Simulation summary

Calculations on the etch step (*Si)GeCl3 → *SiCl + GeCl2(g) (GeCl2 leaving) on H-terminated Si(111) (one H per surface Si atom) (simulation cell of 1.15 nm²) with r²SCAN+rVV10 yield a Si-Cl distance at the transition state (a bond that the reaction forms) of 2.62 Å, a scissile Ge–Cl bond length in the transition structure of 2.35 Å and a scissile Ge–Si bond length in the transition structure of 2.64 Å. With r²SCAN+rVV10, we obtain for the etch step (*O)Si(CH3)3 + HCl(g) + H2O(g) → (*O)SiCl(CH3)2 + CH4(g) + H2O(g) (HCl replacing CH3, with H2O as the proton's relay) on α-cristobalite SiO2(101) with mixed OSiMe3/OH termination (2.4 and 2.4 nm⁻², respectively) (surface area of 1.63 nm² per cell) a Si-Cl separation at the saddle point (bond formed in the reaction) of 3.53 Å, an O-H separation at the saddle point (bond formed in the reaction) of 1.03 Å, a C-H separation at the saddle point (bond formed in the reaction) of 1.24 Å, a r(Cl-H) at the TS, bond broken of 1.84 Å, a r(O-H) at the TS, bond broken of 1.50 Å and a r(Si-C) at the TS, bond broken of 2.00 Å.